amorphous In-Ga-Zn oxide (In:Ga:Zn = 3:1:1), Ga atom (bonded to 5 O; 3.74 Å from the defect) at interstitial H (charge -1; as H on metal; nearest metals In at 1.9 Å, In at 1.9 Å, Ga at 2.7 Å, Zn at 3.0 Å and Zn at 3.0 Å) | HSE06 on r²SCAN geometries (remark: such values missed their lab check; a learned potential made the glass; usually not the lowest form at this charge; includes a lasting rearrangement of the glass) | ⁷¹Ga quadrupolar coupling constant C_Q 16.0 MHz
single nickel atom on free-standing graphene with a C monovacancy under a 4% biaxial tensile strain | HSE06+rVV10 on r²SCAN+rVV10 geometries (remark: the same calculation in r2SCAN+rVV10 missed its lab check) | depth of the deepest binding site below the free-atom energy (positive if bound) 6.46 eV | energy at the top of the pass-through barrier, relative to the atom far from the sheet -5.31 eV | ΔE_min (ref. adatom on pristine sheet) -5.45 eV | ETS for penetration vs. adatom on the pristine sheet -4.31 eV
InGaZnO4 (P2/m), P on O's site, with its cations ordered, on the O site with 2 Ga + 2 Zn neighbours at a mean 2.03 Å, net spin 0 μB at charge +1 and 1 μB at charge 0, in a metastable form at charge +1 | HSE06 (remark: one charge is never the lowest (negative U)) | (+/0) CTL above the VBM 2.24 eV | (+/0) CTL below the CBM 0.78 eV
cleavage of the In–Sb bond by HBr in water for the InCl₂(H₂O)-SbH₂ cluster model of InSb, extra explicit H2O: 3, etchant: 1 mol/L, preassociated, pathway: metal binds incoming ligand first | r²SCAN-D4/SMD//B3LYP-D4 (remark: this method missed its lab check; includes the metal's uptake of water; the metal may hold too few waters) | Gibbs free energy of the product complex relative to the separated reactants at 25 °C 12.2 kJ mol⁻¹
regular Si-Si bond with added O near the interface of Si4O5N2 on Si(001), at a depth of 1.0 Å in the Si from interface 1 | r²SCAN (remark: one site in one model; not checked against measurements) | passivation reaction energy referenced to molecular O₂ (EF at Si mid-gap, negative = exothermic) -4.74 eV | passivation reaction energy (negative if exothermic) from H2O, releasing H2 (Fermi level at mid-gap of Si) -2.25 eV
clean (111) facet of Cu, tricarbonyl(trimethylenemethane)ruthenium adsorbed on a full inhibitor layer of ethanethiol (bound by EtSH → C2H5S* + ½ H2; 6.1 per nm²), A = 1.48 nm² per cell | r²SCAN+rVV10 | shortest O–H distance between the molecule and an inhibitor (O in the molecule, H in the inhibitor) 2.80 Å | vertical distance of the precursor's Ru above the undisturbed layer's highest heavy atom 4.0 Å | total Bader charge of the adsorbed molecule -0.01 e
a free-standing (001) film of 6 cation layers cut from monoclinic (P21/c) HfO2, with 1 HCl taken up on each face per 26 Å² cell | r²SCAN+rVV10 (remark: not checked against measurements) | mean cation–anion bond length in cation layer 1 (numbered from the surface, average of the two faces) 2.104 Å | mean cation–anion bond length in cation layer 2 (numbered from the surface, average of the two faces) 2.124 Å | mean cation–anion bond length in cation layer 3 (numbered from the surface, average of the two faces) 2.125 Å
wurtzite ZnO with substitutional Li on 8.33% of cations, charge-compensated by O vacancies on 4.17% of the O sublattice, zero pressure, one Zn₄₄Li₄O₄₆ SQS | HSE06 (remark: not checked against measurements) | ε⊥^S (static, E ⊥ c) 7.74 | εzz (static, z ∥ c) at constant strain 8.57
reaction [CoCl(H₂O)₅]⁺ ⇌ [CoCl(OH)(H₂O)₃] + H₂O + H⁺ in aqueous solution | ωB97M-V/C-PCM//B3LYP-D4 with no outer waters and a literature proton hydration energy (remark: the same calculation in ωB97M-V/SMD missed its lab check) | −log₁₀ Ka (T = 25 °C) 8.6
methylated amorphous SiO2 (a model of SiOCH), with 2.8 Si-CH3 and 1.4 OH per nm², reaction O-H* + Si3H8 → O-SiH(SiH3)2* + H2, 1.45 nm² cell | r²SCAN+rVV10 (remark: one patch of a glass that a learned potential made; the slab may have a lower form) | H-H separation at the saddle point (bond formed in the reaction) 1.18 Å | dTS(Si–O) of the bond formed in the reaction 1.88 Å | dTS(O–H) of the bond cleaved in the reaction 1.11 Å | dTS(Si–H) of the bond cleaved in the reaction 1.73 Å | lower limit of the transition-state imaginary frequency 1127 cm⁻¹ | ZPE contribution to the energy of the transition state measured from the separated reactants -0.08 eV
splitting of chemisorbed CHNH into adsorbed HCN and a hydrogen adatom on Si-terminated Mo₃Si(110) | rev-vdW-DF2 | stretched N-H bond length in the TS geometry (bond breaking) 1.54 Å | absolute value of the transition-state imaginary frequency, frozen slab 1263 cm⁻¹ | net adsorbate charge at the transition state from Bader analysis -1.58 e | zero-point vibrational energy correction to the forward reaction barrier -0.19 eV
splitting of chemisorbed SiBr₃I into adsorbed SiBr₃ and an iodine adatom on Si-terminated NbSi₂(101̄2) | harmonic transition-state theory on rev-vdW-DF2 (remark: this method missed its lab check on barriers) | base-10 logarithm of the forward reaction rate constant in s⁻¹ at 200 °C 11.9 | base-10 logarithm of the forward reaction rate constant in s⁻¹ at 300 °C 12.0 | base-10 logarithm of the forward reaction rate constant in s⁻¹ at 400 °C 12.1 | 300 °C reverse rate constant per site at unit coverages, log10(k/s⁻¹) -1.8 | log10 of the probability of reaction per surface impingement from the gas at 300 °C -0.1
5-atom Al cluster on Ru(0001), with a full layer of H in fcc hollows, lowest total energy among the structures sampled, no cluster-surface reaction | RPBE (remark: the same calculation in r2SCAN+rVV10 missed its lab check; a larger cell may hold a lower, longer shape; rests on an intact structure that is metastable against reacting with the surface) | binding energy per atom relative to isolated adatoms (positive = bound) 0.49 eV | single-atom removal energy, referenced to an isolated adatom on the surface 0.58 eV | E_f/atom, referenced to the bulk metal 0.33 eV | average binding energy per atom of the supported cluster, free-atom reference (positive = bound) 2.83 eV | E_frag (3 + 2 atoms, fragments adsorbed) 0.40 eV
single manganese atom substituted into the molybdenum lattice 2.1 Å beneath the (110) face | r²SCAN+rVV10 on rescaled rev-vdW-DF2 geometries (remark: the same calculation in rev-vdW-DF2 missed its lab check on pure metals) | energy of substituting a free manganese atom for molybdenum, with the removed atom going to solid molybdenum -3.08 eV | segregation energy ΔE_seg referenced to a like site 4.4 Å beneath the surface (negative values favour this site) -0.02 eV
clean (110) facet of W, reaction [S]* + Hf(NEtMe)4 → NEtMe* + [S]Hf(NEtMe)3* (Hf(NEtMe)4 = tetrakis(ethylmethylamido)hafnium) at a full inhibitor layer of butanethiol (bound by BuSH → C4H9* + S* + ½ H2; 2.7 per nm²), A = 1.48 nm² per cell | rev-vdW-DF2//r²SCAN+rVV10 (remark: not checked against measurements) | ΔE, separated reactants → adsorbed products -0.23 eV | E(separated products) − E(separated reactants) 4.02 eV
ZnO(0001) (wurtzite, hydroxylated, 5.6 bridging OH/nm²), C atom (in C2H6Ga; bonded to 3 H and Ga; one of 2 alike) of reacted GaMe3 (split into C2H6Ga (on O) and CH3 (on Zn)), 0.92 nm⁻² coverage | r²SCAN ΔSCF on r²SCAN+rVV10 geometries (remark: its lab check passed, but had no case like this; the slab has an unscreened polarization field; the slab's own field lowers the top's lines by roughly 0.2 eV against the substrate's; other products may be lower) | C 1s BE (vs. E_vac of the adsorbate-free surface, one-point calibration to experiment) 287.27 eV
polar Pca2₁ phase of Hf₀.₅Zr₀.₅O₂ with 18.8 cat.% Sc and compensating vacancies on 4.69% of O sites, zero stress, single Hf₁₃Zr₁₃Sc₆O₆₁ SQS, single domain, axis 1 ∥ long axis, axis 3 ∥ P (fluorite reference) | HSE06 (remark: not checked against measurements; the polar phase is strongly distorted; a more distorted form of the stress-free polar phase is lower; functionals disagree widely) | effective d33,f of a film clamped by its substrate, along c 4.90 pm/V
polar Pca2₁ phase of Hf₀.₅Zr₀.₅O₂ with 12.5 cat.% Ga and compensating vacancies on 3.12% of O sites, (001) film, biaxial strain ε = 0%, one quasi-random cation arrangement in a Hf₁₄Zr₁₄Ga₄O₆₂ cell | LDA (remark: not checked against measurements) | mean static relative permittivity at constant strain 25.1 | out-of-plane static dielectric constant at fixed strain 30.2 | ⟨ε∞⟩ 5.15 | long-axis (a) static dielectric constant, strain-clamped 20.0 | εb at fixed strain (static) 25.2 | polar-axis (c) static dielectric constant, strain-clamped 30.2
perovskite (SrTiO₃)_4 cell with Gd occupying 2 of the Sr positions and 1 more left vacant, lowest in energy of the configurations tested, no applied stress, space group Pm | HSE06 on r²SCAN+rVV10 geometries (remark: not checked against measurements; 4f levels left out) | calculated band gap 4.14 eV
Si–O scission in SiO₂ by NH₂OH(aq) (attacking atom: O, cluster model: SiF₃-OSi(OH)₃), 3 additional explicit H₂O, etchant at 1 mol L⁻¹, associative reaction path | ωB97M-V/C-PCM//B3LYP-D4 (remark: this method missed its lab check) | reactant-complex free energy at 25 °C, referenced to the free reactants 16.3 kJ mol⁻¹ | ΔG‡(TS1) vs. separated reactants (Si–O formation + H transfer, 25 °C) 25.8 kJ mol⁻¹ | ΔG of the first intermediate (adduct) vs. separated reactants at 25 °C -15.5 kJ mol⁻¹ | relative free energy of TS2 at 25 °C (Si-O bond formation, separated reactants taken as zero) 4.2 kJ mol⁻¹ | G(INT2, adduct) − G(separated reactants) at 25 °C -7.2 kJ mol⁻¹ | ΔG‡(TS3) relative to separated reactants (Si–O scission + 2 H transfers, 25 °C) 28.1 kJ mol⁻¹
diamond cubic Si (Fd3̄m), interstitial Zr atom, charge +2, spin 1, about C3v symmetry, nucleus: Si with 4 Si at 2.35 to 2.36 Å, 4.54 Å from the atom with the most spin, mean of 6 alike | PBEsol on HSE06 geometries (remark: the isotropic part lacks core polarization) | ²⁹Si a_iso -9.65 MHz | A_dip(²⁹Si) (A∥ = A_iso + 2A_dip) -0.19 MHz
wurtzite Ga0.75Sc0.25N with In on 12.5% of the cation sites, stress-free, one quasi-random Ga30Sc12In6N48 cell, single domain | PBEsol (remark: not checked against measurements) | piezoelectric coefficient e33 1.47 C m⁻² | piezoelectric coefficient e31 -0.52 C m⁻² | piezoelectric coefficient e15 -0.28 C m⁻² | substrate-clamped piezoelectric coefficient (e31,f) -1.21 C m⁻²
monoclinic (P21/c) HfO2 with Sc on 6.25% of the cation sites and compensating vacancies on 1.56% of the O sites, stress-free, one quasi-random Hf30Sc2O63 cell | r²SCAN+rVV10 | unit-cell angle β 99.3 ° | volume per cation site 34.26 Å^3
bare RuAl(110), C atom (bonded to 3 H and C) of intact adsorbed EtSH, coverage 1.00 per nm² | r²SCAN ΔSCF on r²SCAN+rVV10 geometries (remark: its lab check passed, but had no case like this; at best metastable, as a reacted form is lower; the hole is probably overscreened in this small cell) | carbon 1s electron binding energy below the Fermi level after calibration against a single experimental peak 285.37 eV
dissociation of SiH₃Cl* into SiH₃* and Cl* on the Si-terminated TiSi(210) surface (lattice parameters b < c < a) | optB88-vdW//rev-vdW-DF2 (remark: the same calculation in rev-vdW-DF2 missed its lab check) | activation barrier relative to the adsorbed reactant 0.04 eV | ETS relative to the gas-phase reactant -1.30 eV
a-In-Ga-O (cation ratio In:Ga = 1:2), O atom (bonded to 3 Ga; 2.41 Å from the defect) at an O vacancy holding one H (charge +1; as H on metal; the missing O was bonded to 4 Ga; nearest metals Ga at 1.8 Å, Ga at 2.0 Å, Ga at 2.2 Å, Ga at 2.2 Å and Ga at 3.3 Å) | r²SCAN (remark: not checked against measurements; a learned potential made the glass; without the cell's charged background, about 0.2 eV higher per unit of positive charge; with the core hole its sign may differ) | initial-state chemical shift of the O 1s binding energy from its mean in the defect-free film 0.20 eV | defect-induced initial-state shift in the O 1s binding energy of the same atom 0.11 eV
(Zn, Hf)-codoped w-GaN with Zn on 16.7% and Hf on 16.7% of cation sites, (0001) film, biaxial strain ε = +2%, one quasi-random cation arrangement in a Ga₃₂Zn₈Hf₈N₄₈ cell | r²SCAN (remark: not checked against measurements) | ε⊥^S (static, E ⊥ c) 11.41 | εzz (static, z ∥ c) at constant strain 15.02
Co substituting for Si at the Σ3 (112)[11̄0] symmetric tilt boundary in fluorite CoSi₂, 1 antisite/1.04 nm² | PBEsol (remark: not checked against measurements; the fracture surfaces are metastable) | Rice-Wang Δ(2γ_int) per antisite atom, negative if embrittling, with the antisite atom at its most stable site on either fracture surface -1.05 eV
amorphous Si₃N₄ film surface with NH₂ and NH site densities of 4.3 and 4.3 nm⁻², respectively, reaction [C2H3O2]* + HfCp2Me2 → Me* + [C2H3O2]Hf(C5H5)2Me (HfCp2Me2 = bis(cyclopentadienyl)dimethylhafnium) at a full inhibitor layer of acetic acid (bound by AcOH + NH2* → C2H3O2* + NH3; 4.3 per nm²), less one molecule per cell,, 1.16 nm² periodic slab, gas held at 10 Pa | transition-state theory on ωB97M-V//r²SCAN+rVV10 (remark: not checked against measurements; its edge-sharing tetrahedra may be unusually reactive; one patch of a glass that a learned potential made; the slab has a lower form; with estimated vibrations) | common logarithm of the net per-site reaction rate in s⁻¹ at 150 °C, competition from other reactions ignored -18.9 | common logarithm of the net per-site reaction rate in s⁻¹ at 250 °C, competition from other reactions ignored -15.9 | common logarithm of the net per-site reaction rate in s⁻¹ at 350 °C, competition from other reactions ignored -13.9
reaction [MoOF₃(HF)(H₂O)] + HF ⇌ [MoF₅(H₂O)] + H₂O in aqueous solution | LC-ωPBE-D3(BJ)/SMD//B3LYP-D4 with no outer waters (remark: not checked against measurements, and ωB97M-V/SMD's mean absolute error on binding constants is 8.1 log units) | base-10 logarithm of the equilibrium constant at 25 °C -4.8
wurtzite AlN (P6₃mc), substitutional P impurity at the Al site, defect charge -2, P in a relaxed off-site position, scattering by free carriers excluded, 1e20 defects per cm³, mean over crystal directions | r²SCAN + T-matrix and Boltzmann transport (remark: this method missed its lab check on dopants that give free carriers; the defect's scattering is probably a little low) | lattice thermal conductivity reduction at 300 K 72 % | increase in inverse thermal conductivity at 300 K 7.4 m K/kW
amorphous oxide with a metal composition of In:Ga:Zn = 1:2:1, In atom (neighbours O at 2.11, 2.12, 2.16, 2.16 and 2.21 Å; nearest metal Zn at 3.12 Å; 3.65 Å from the defect) at an O vacancy holding one H (charge 0; as H on metal; the missing O was bonded to 3 In and 1 Ga; nearest metals Ga at 2.2 Å, In at 2.4 Å, In at 2.5 Å, In at 2.6 Å and Zn at 3.1 Å) | HSE06 on r²SCAN geometries (remark: not checked against measurements; a learned potential made the glass; it may ionize in a larger cell; this method's Ga and In couplings were 30 to 70% too small in two measured radicals; the isotropic part lacks core polarization; this form is never the stable one in HSE06) | ¹¹⁵In isotropic hyperfine coupling constant 67.8 MHz | ¹¹⁵In A-tensor principal value (smallest by absolute value) 66.9 MHz | ¹¹⁵In hyperfine interaction along the principal axis of second-strongest coupling 67.4 MHz | ¹¹⁵In hyperfine interaction along the principal axis of strongest coupling 69.1 MHz